Simulation summary

| Crystal | Case | Method | Remark | Result |
|---|---|---|---|---|
| formation of [HfF2(H2O)6]²⁺ from [HfF(H2O)7]³⁺ and F⁻ in aqueous solution with release of H2O | - | r2SCAN-D4/SMD//B3LYP-D4 with no outer waters | the same calculation in ωB97M-V/SMD missed its lab check; the method's mean absolute error on like measurements is 8.8 log units | log10 of the stability constant at 25 °C 28.5 |
| aqueous-phase reaction [Cd(H2O)7]²⁺ + C6H5N3 → [Cd(C6H5N3)(H2O)5]²⁺ + 2 H2O | ligand, in any protonation state: benzotriazole | LC-ωPBE-D3(BJ)/SMD//B3LYP-D4 with no outer waters | the same calculation in ωB97M-V/SMD missed its lab check; the method's mean absolute error on like measurements is 8.8 log units | log10 of the stability constant at 25 °C 2.8 |
| aqueous complexation reaction [Fe(H2O)6]³⁺ + CH3S⁻ = [Fe(CH3S)(H2O)5]²⁺ + H2O | ligand, in any protonation state: methanethiolate | PBE0-D3(BJ)/SMD//B3LYP-D4 with no outer waters | the same calculation in ωB97M-V/SMD missed its lab check; the method's mean absolute error on like measurements is 8.8 log units; a ligand is largely a radical, so the oxidation state is only formal | log10 of the stability constant at 25 °C 31.3 |
| substitution of CH4N2O for H2O in aqueous [Cu(H2O)6]²⁺ to form [Cu(CH4N2O)(H2O)5]²⁺ | ligand, in any protonation state: urea | ωB97M-V/SMD//B3LYP-D4 with no outer waters | this method missed its lab check; the method's mean absolute error on like measurements is 8.1 log units | log10 of the stability constant at 25 °C 2.5; standard Gibbs energy of reaction (ΔrG°) at 25 °C -14.2 kJ mol⁻¹ |
| substitution of NH3 for H2O in aqueous [Hg(NH3)2(H2O)3]²⁺ to form [Hg(NH3)3(H2O)2]²⁺ | - | LC-ωPBE-D3(BJ)/SMD//B3LYP-D4 with no outer waters | the same calculation in ωB97M-V/SMD missed its lab check; the method's mean absolute error on like measurements is 8.8 log units | log10 of the stability constant at 25 °C 3.6 |
| complex formation step C3H3NS + [In(H2O)6]³⁺ ⇌ [In(C3H3NS)(H2O)5]³⁺ + H2O in aqueous medium | ligand, in any protonation state: thiazole | ωB97M-V/SMD//B3LYP-D4 with 12 explicit outer waters plus a DLPNO-CCSD(T) correction found without them | the same calculation in ωB97M-V/SMD missed its lab check; the method's mean absolute error on like measurements is 2.3 log units | log10 of the stability constant at 25 °C 1.6 |
| [Ba(H2O)9]²⁺ + C6H4O2²⁻ = [Ba(C6H4O2)(H2O)8] + H2O (aqueous) | ligand, in any protonation state: catecholate | ωB97M-V/C-PCM//B3LYP-D4 with no outer waters | the same calculation in ωB97M-V/SMD missed its lab check | log10 of the stability constant at 25 °C 20.3 |
| substitution of C3H4N2 for H2O in aqueous [Ni(C3H4N2)(H2O)5]²⁺ to form [Ni(C3H4N2)2(H2O)4]²⁺ | ligand, in any protonation state: imidazole | r2SCAN-D4/SMD//B3LYP-D4 with no outer waters | the same calculation in ωB97M-V/SMD missed its lab check; the method's mean absolute error on like measurements is 8.8 log units | log10 of the stability constant at 25 °C 3.3 |